DFT results

* Mn12P7Y2 in P-6: r2SCAN shear modulus μ 77.3 GPa, Young's modulus of elasticity 180 GPa, Poisson's ratio (μ) 0.16, density 5.90 g/cm^3, bulk modulus (K) 88.2 GPa, elastic anisotropy (universal index) 0.05
* In in R-3m: r2SCAN reflectivity at 450 nm 81 %, reflectivity at 550 nm 85 %, reflectivity at 633 nm 75 %, reflectivity at 650 nm 74 %
* MoNb2Zr in P4/mmm: r2SCAN interband contribution to ε_2 at 0.5 eV 102, interband contribution to ε_2 at 0.75 eV 45, interband contribution to ε_2 at 1 eV 30, interband contribution to ε_2 at 1.25 eV 29, interband contribution to ε_2 at 1.5 eV 32, interband contribution to ε_2 at 2 eV 28
* CrCu4Pd5 in P4/mmm: r2SCAN calculated band gap 0.0 eV
* CaMgSb2 in Pnma: r²SCAN+rVV10 bulk modulus B_0 40 GPa
* F6LiRb2Rh in R-3m: r2SCAN ΔH_f -2.7 eV/atom
* In2Pt3Sc in Cmmm: r2SCAN reflectivity at 450 nm 51 %, reflectivity at 550 nm 57 %, reflectivity at 633 nm 57 %, reflectivity at 650 nm 57 %
* Ba2Pd6AlP in R-3m: r2SCAN magnitude of C_Q(Al) 20.1 MHz, highest-frequency Al NQR line 6.03 MHz, electric field gradient V_zz at P 1.47 ×10²¹ V/m², asymmetry parameter of the electric field gradient at P 0.00